We ran DFT (PBEsol) on Ga2SiSe [#122] and found that its electron effective mass is 0.07 electron masses.
When Li2CdGeS2Se2 [#5] is calculated with DFT (PBEsol), the electron effective mass is 0.20 electron masses.
We ran DFT (PBEsol) on Ba2LaAuO6 (barium lanthanum gold oxide) [#225] (remark: doubtful) and found that its electron effective mass is 0.41 electron masses.
When PbMgCd2TeSSe2 [#1] is calculated with DFT (PBEsol), the electron effective mass is 0.29 electron masses.
We ran DFT (PBEsol) on LiAgCl2 [P-4m2] and found that its electron effective mass is 0.40 electron masses.
We ran TPSS on HfSn2GeO8 [#12] and found that its electron effective mass is 0.28 electron masses.
When MgZnHgCl6 (magnesium zinc mercury chloride) [#8] is calculated with r²SCAN+D3(BJ), the electron effective mass is 0.60 electron masses.
We ran r²SCAN+D3(BJ) on Sb2Sc2Se3STe2 [#8] and found that its electron effective mass is 0.62 electron masses.
When Rb3Ag3Sb2 [R-3m] is calculated with r2SCAN meta-GGA, the electron effective mass is 0.34 electron masses.
When In4GaP5 (indium gallium phosphide) [#82] is calculated with HLE17, the electron effective mass is 0.08 electron masses.
We ran BLYP on LuGeNO2 [#74] and found that its electron effective mass is 1.01 electron masses.
When NaICl2 [#166] is calculated with HSE03, the electron effective mass is 0.87 electron masses.
We ran DFT-LDA on Mg2Cd2SeTe3 [#38] and found that its electron effective mass is 0.12 electron masses.
When ScGe2SbTe5 [Cm] is calculated with DFT (PBEsol) (remark: doubtful: the gap is so narrow that the bands may be inverted), the electron effective mass is 0.11 electron masses.
When AgInS2O8 [C2/m] is calculated with r2SCAN meta-GGA, the electron effective mass is 0.49 electron masses.
We ran rVV10 on Ca2CdI5Br [#8] and found that its electron effective mass is 0.32 electron masses.
When Ag2AlGaS4 (silver aluminum gallium sulfide) [#82] is calculated with WC, the electron effective mass is 0.18 electron masses.
When MgIn4As4Se [#160] is calculated with r2SCAN meta-GGA (remark: doubtful: the gap is so narrow that the bands may be inverted), the electron effective mass is 0.03 electron masses.
We ran DFT (PBEsol) on NaAgAu2Se2 (sodium silver gold selenide) [#12] (remark: doubtful) and found that its electron effective mass is 0.31 electron masses.
We ran EV93 on BaSe2S [Cc] and found that its electron effective mass is 1.23 electron masses.
We ran vdW-DF-cx on Li4IClBr2 [#82] and found that its electron effective mass is 0.43 electron masses.
When K2HgSiS3Se [Cm] is calculated with DFT (PBEsol), the electron effective mass is 0.24 electron masses.
We ran HSE06 hybrid DFT on Ba3PbZr2O9 (barium lead zirconium oxide) [#164] and found that its electron effective mass is 0.66 electron masses.
We ran DFT (PBEsol) on P2Se5 [#43] and found that its electron effective mass is 0.58 electron masses.